- clean Mo(110), reaction Hf(MeCp)2Me(OMe) → Hf(MeCp)2(OMe)* + Me* (Hf(MeCp)2Me(OMe) = methoxo(methyl)bis(methylcyclopentadienyl)hafnium), 1.12 nm² cell, gas at 10 Pa: transition-state theory on rev-vdW-DF2//r2SCAN+rVV10 (remark: this method missed its lab check on sticking probabilities; crowded by its periodic images; the adsorbed molecule has a nearly broken bond; with estimated vibrations) Arrhenius activation energy of the reaction from the adsorbed state at 250 °C 0.94 eV, log k (base 10, k in s⁻¹) for the surface reaction from the adsorbed state at 250 °C 3.4
- indium gallium zinc oxide (InGaZnO4) (space group P2/m), hydrogen-zinc pair (H_i–Zn_Ga), with its cations ordered, net spin 1 μB at charge +1 and 0 μB at charge 0: DD-r2SCAN (remark: from an extrapolated curve; such values missed their lab check) lattice relaxation energy in charge state +1, starting from the relaxed structure of charge state 0 0.89 eV, dimensionless Huang–Rhys coupling constant S for the defect relaxing in charge state +1 from its charge 0 geometry 29
- clean Ru(0001), surface Ru atom (bonded to 9 Ru, and to Ti and Br of the adsorbate; level with the adsorbate-free surface's top heavy atom; one of 4 alike) beside intact adsorbed TiBr4, coverage 0.99 per nm²: r2SCAN on r2SCAN+rVV10 geometries (remark: partly dissociated, with a bond stretched by over 18%) Ru Bader charge (ground state) -0.14 e, Bader charge on core-ionised Ru, counting the hole's positive charge -0.39 e, initial-state Ru 3d5/2 CLS range over like atoms (max − min) 0.16 eV
- iodine transfer from adsorbed MoO2I to the Si-terminated (10-11) surface of hexagonal MoSi2 to form adsorbed MoO2: optB88-vdW//rev-vdW-DF2 (remark: this method puts whole depositions too far uphill; the surface itself rearranges) reaction energy for separately adsorbed reactants and products -0.15 eV
- hydroxylated m-HfO2(-111) with terminal and bridging OH coverages of 2.3 and 2.3 nm⁻², surface Hf atom (bonded to 6 O, and to I of the adsorbate; 1.8 Å below the adsorbate-free surface's top heavy atom) beside the adsorbed product of the step O-H* + O-HfI3* → (O)2HfI2* + HI (earlier: HfI4 binds at O-H and loses I as HI), coverage 0.76 per nm²: PBEsol ΔSCF on r2SCAN+rVV10 geometries (remark: its lab check passed, but had no case like this; its calibration, in a metal, may not carry over; the product may have lower forms; less sure for a transition metal in a compound) Hf 4f7/2 BE (vs. E_vac of the adsorbate-free surface, one-point calibration to experiment) 21.00 eV
- 180° domain boundary on (10-10) in wurtzite Al0.667Zn0.167Ti0.167N, the zigzag inversion boundary IDB*, one random arrangement of 216 sites: r2SCAN+rVV10 (remark: not checked against measurements) domain-wall energy 206 mJ/m², average activation energy per unit wall area for moving a flat domain wall by one step 382 mJ/m²
- reaction H2* + Cl* → HCl* + H* on Si-terminated ZrSi2(021) (axes c < a < b): RPBE//rev-vdW-DF2 (remark: not checked against measurements) reaction energy for separately adsorbed reactants and products 0.92 eV
- the gas-phase dissociative ionization e⁻ + GeCl2(thf) → GeCl2⁺ + THF + 2 e⁻, thf: tetrahydrofuran: r2SCAN-D4//ωB97X-D3(BJ) (remark: not checked against measurements) thermodynamic energy threshold E_thr at 0 K 10.81 eV
- α-quartz silicon dioxide (space group P3221), nitrogen-gallium pair (N_O–Ga_Si), charge +1, spin 1/2, about C1 symmetry, nucleus: O with 1 Si at 1.60 Å and 1 Ga at 1.77 Å, 2.67 Å from the atom with the most spin: r2SCAN on HSE06 geometries (remark: in a test radical the isotropic part was over 25% off the all-electron value) isotropic ¹⁷O hyperfine constant A_iso -8.01 MHz, ¹⁷O dipolar hyperfine coupling T (A∥ = a_iso + 2T) -2.13 MHz
- 2H-tungsten(IV) selenide (space group P63/mmc), substitutional chromium impurity at the tungsten site: r2SCAN+rVV10 with HSE06 band edges (remark: a lower state may be missing; this method missed its lab check on levels) E_ZPL (hole capture, initial charge -1) 1.03 eV, relaxation energy for hole capture in charge state -1 0.14 eV, avg. phonon energy (h⁺ capture at q = -1) 22 meV, lower limit of the Huang-Rhys parameter for hole capture at q = -1 6.3, crossing-point barrier for nonradiative multiphonon hole capture by the center in charge state -1 1.42 eV, emission FWHM at 300 K for hole capture in charge state -1 0.21 eV
- oxygen vacancy with 2 incorporated hydrogen atoms near the interface of amorphous HfO2 on amorphous InGa3Zn2O8, 6.3 Å into the amorphous InGa3Zn2O8 from interface 1: HSE (remark: one site in one model; the passivant doesn't stay bonded at the defect) total spin moment in charge state +2 0.00 μ_B
- interstitial H in amorphous In-Ga-Zn oxide (In:Ga:Zn = 2:1:3), mean over sites: DD-PBE0 (remark: a learned potential made the glass; not checked against measurements) depth of the (+1/-1) level below the conduction band edge with only the hydride included in charge state -1 -0.67 eV
- amorphous Al2O3 with 7.2 OH/nm², reaction [C6H6N]* + Mo(PhEt)2 → [C6H6N]Mo(PhEt)* + PhEt (Mo(PhEt)2 = bis(ethylbenzene)molybdenum) at a full inhibitor layer of aniline (bound by aniline + OH* → C6H6N* + H2O; 4.5 per nm²), 1.11 nm² cell, gas at 10 Pa: transition-state theory on r2SCAN+rVV10 (remark: not checked against measurements; crowded by its periodic images; from a constrained structure, not a true saddle; one patch of a glass that a learned potential made; the slab has a lower form; with estimated vibrations) Arrhenius activation energy of the reaction from the adsorbed state at 250 °C 4.29 eV, log₁₀ of the Arrhenius prefactor for the surface reaction starting from the adsorbed state, in s⁻¹, at 250 °C 12.2, log k (base 10, k in s⁻¹) for the surface reaction from the adsorbed state at 250 °C -29.1
- clean RuAl(110), Si atom (bonded to 4 C) of intact adsorbed SiMe4, coverage 1.00 per nm²: r2SCAN ΔSCF on r2SCAN+rVV10 geometries (remark: not checked against measurements; the hole is probably overscreened in this small cell) core-level Si 2p3/2 binding-energy shift (relative to Si bonded to 4 C in gaseous SiMe4, after adding the adsorbate-free surface's work function) -0.63 eV, final-state (screening) part of the Si 2p3/2 shift (relative to Si bonded to 4 C in gaseous SiMe4, after adding the adsorbate-free surface's work function) -1.63 eV
- elementary step CHCHC* + * → CHC* + CH* on Co(0001): optB88-vdW//rev-vdW-DF2 (remark: not checked against measurements) reaction energy for separately adsorbed reactants and products -0.05 eV
- clean TiN(100) slab versus an a-Si3N4 slab with mixed termination (4.3 NH2 + 4.3 NH per nm²), initial uptake of tricarbonyl(2,3-dimethylbutadiene)ruthenium after the inhibitor aniline (100 Pa; a layer with a one-molecule gap in each cell wherever it stays), precursor at 10 Pa: transition-state theory on optB88-vdW//r2SCAN+rVV10 (no better than guessing on published processes) (remark: r2SCAN+rVV10 missed its lab check on sticking probabilities; first steps on ideal surfaces, not a film's selectivity; one patch of a glass that a learned potential made; the limits are for a further step that takes 1 s or no time; the slab has a lower form; this approach missed its lab check on selectivity; uptake on TiN(100) is rough) lower bound on log₁₀(r_TiN(100)/r_Si3N4) at 150 °C -11.4, lower bound on log₁₀(r_TiN(100)/r_Si3N4) at 250 °C -9.6, lower bound on log₁₀(r_TiN(100)/r_Si3N4) at 350 °C -8.5, upper limit of log10 of the uptake rate on TiN(100) over that on Si3N4 at 150 °C 1.3, upper limit of log10 of the uptake rate on TiN(100) over that on Si3N4 at 250 °C 0.6, upper limit of log10 of the uptake rate on TiN(100) over that on Si3N4 at 350 °C 0.1